DFT results

DFT-PBEsol run on Ba-Mg-Ag-Au compound BaMgAg₂Au₃ [C2] finished: DOS near EF (about ±0.2 eV) = 0.355 states/eV per atom, Voigt–Reuss–Hill shear modulus = 27.07 GPa, isotropic Young's modulus in the Voigt–Reuss–Hill (VRH) scheme = 73.10 GPa, ν (Hill average) = 0.350, longitudinal wave velocity of the polycrystalline aggregate = 3.246 km s⁻¹, vt (polycrystal) = 1.558 km s⁻¹
DFT-HSE06 run on cubic titanium trialuminide, -0.75% biaxial strain in the (001) plane finished: DOS near EF (about ±0.2 eV) = 0.449 states/eV per atom, ⟨vF⟩ = 6.424 10⁵ m/s